{"formula": "BePdF6", "sg": "P1", "xc": "r²SCAN+rVV10", "E_form [eV per atom]": -2.17}
{"formula": "perovskite potassium nickel trifluoride", "case": "start: HSE06", "xc": "spin-polarised G₀W₀@HSE06 (with PBE+U's spin-orbit coupling added)", "G0W0(HSE06) quasiparticle gap including SOC [eV]": 8.83, "conduction-band-edge exchange splitting ΔEex (G₀W₀/HSE06 + SOC) [eV]": 0.00, "energy of the lowest unoccupied d state above the CBM (G0W0 on HSE06, with SOC) [eV]": 0.00}
{"formula": "LuZrOsZn", "sg": "P4/nmm", "xc": "r2SCAN", "volume [Å³/atom]": 18.7}
{"formula": "brannerite-type magnesium metavanadate", "xc": "r²SCAN+U", "density [g/cm^3]": 3.66, "decomposition energy (negative if stable) [meV atom⁻¹]": 12}